Q: What does r2SCAN+D3(BJ) give for MgCuAgZn6 (space group No. 8) (-0.75% biaxial strain in the (010) plane)?
A: The DOS within ~0.2 eV of EF is 0.233 states/eV per atom.

Task: estimate the DFT-r2SCAN result for SrAg2Al3 (space group P6/mmm).
Answer: DOS within ~0.2 eV of EF 0.250 states/eV per atom, isotropic shear modulus μ (Hill approximation) 50.25 GPa, E_VRH 123.5 GPa, elastic stiffness c11 132.7 GPa, elastic stiffness c12 40.71 GPa and elastic stiffness c13 44.78 GPa

Q: What does DFT-r2SCAN give for MgLu3Rh3Cu2 (space group No. 38) (-0.8% biaxial strain in the (001) plane)?
A: The DOS within ~0.2 eV of EF is 0.392 states/eV per atom, the strain energy is 1.232 meV atom⁻¹ and the direction-averaged in-plane stress σip (positive for tension) is -1.244 GPa.

Task: estimate the DFT-r2SCAN result for KAu2PO4 (space group No. 121) (on the lattice of KAg2PO4).
Answer: DOS within ~0.2 eV of EF 0.053 states/eV per atom

Q: What does PBEsol+SOC give for Ir3Ga (space group No. 225)?
A: The DOS within ~0.2 eV of EF is 1.659 states/eV per atom and the largest atomic spin magnetic moment is 0.028 μ_B.

Task: estimate the LDA+SOC result for Fe2In (space group P-3m1) (on the lattice of Fe2Al).
Answer: DOS within ~0.2 eV of EF 0.669 states/eV per atom, largest atomic spin magnetic moment 2.093 μ_B and max. abs. orbital moment on a single atom 0.047 μ_B

Task: estimate the DFT-PBEsol result for NiRhCu6 (space group No. 123).
Answer: DOS within ~0.2 eV of EF 0.744 states/eV per atom

Q: What does DFT-HSE06 give for TaPt2Cu (space group P4/mmm)?
A: The DOS within ~0.2 eV of EF is 0.355 states/eV per atom and the mean magnitude of the group velocity on the Fermi surface is 8.324 10⁵ m/s.

Task: estimate the PBEsol+SOC result for EuSe2 (space group No. 139) (remark: doubtful).
Answer: DOS within ~0.2 eV of EF 1.810 states/eV per atom

Q: What does DFT-HSE06 give for PdIn (space group No. 12)?
A: The DOS within ~0.2 eV of EF is 0.301 states/eV per atom, the isotropic shear modulus μ (Hill approximation) is 43.90 GPa, the E_VRH is 116.7 GPa, the total energy with respect to the CsCl structure type is 22.51 meV atom⁻¹, the Hill-averaged Poisson ratio is 0.329 and the speed of sound (longitudinal, polycrystalline) is 4.189 km/s.

Q: What does DFT-r2SCAN give for Cr5Ir (space group No. 123) (on the lattice of Co5Ir)?
A: The DOS within ~0.2 eV of EF is 1.139 states/eV per atom.

Task: estimate the DFT-r2SCAN result for CoIn8 (space group No. 189) (+1.5% biaxial strain in the (0001) plane).
Answer: DOS within ~0.2 eV of EF 0.417 states/eV per atom and direction-averaged in-plane stress σip (positive for tension) 0.844 GPa

Q: What does DFT (LDA) give for Co4IrNiAl2 (space group No. 65)?
A: The DOS within ~0.2 eV of EF is 1.070 states/eV per atom, the spin polarization around the Fermi energy is -20.69 % and the largest atomic spin magnetic moment is 0.530 μ_B.

Task: estimate the vdW-DF3-opt1 result for Pd (space group Fm-3m) (+1.5% biaxial strain in the (111) plane, other dimensions held).
Answer: DOS within ~0.2 eV of EF 2.364 states/eV per atom and mean magnitude of the group velocity on the Fermi surface 2.762 10⁵ m/s

Task: estimate the DFT-PBEsol result for MnCoPdAu6 (space group No. 8).
Answer: DOS within ~0.2 eV of EF 0.756 states/eV per atom, spin polarization around the Fermi energy -60.66 % and largest atomic spin magnetic moment 4.010 μ_B

Task: estimate the TM result for Cu5Hg2Al (space group No. 139) (remark: doubtful: the cell isn't fully relaxed).
Answer: DOS within ~0.2 eV of EF 0.257 states/eV per atom